According to r2SCAN+rVV10, the band of the bend of OH bonded to Si (mixed with the Si-O stretch of OH bonded to Si; motion of the slab's own bonds; the highest in wavenumber of 3 such; one mode per cell) at the reacting site after the step Ta-O-H* + HfCl4 → Ta-O-HfCl3* + HCl (earlier: TaCl5 binds at O-H and loses Cl as HCl, then H2O replaces the grafted group's Cl with OH, releasing HCl (four times)) on low-cristobalite SiO₂(101) (single-silanol coverage: 4.9 nm⁻²) (1.6 nm² surface cell) (remark: the product may have lower forms) has a weight of the assigned motion in the band of 47 %. At the r2SCAN+rVV10 level, the band of the Ru-C stretch of CH bonded to two C and Ru (2 modes per cell) at the reacting site after the step N-H* + RuCp2 → N-Ru(C5H5)* + CpH on β-phase Si₃N₄ (0001) surface with areal densities of 6.0 NH₂/nm² and 6.0 NH/nm² (1.5 nm² surface cell) (remark: the product may have lower forms; less sure, as it couples to atoms that were held) shows a weight of the assigned motion in the band of 68 %.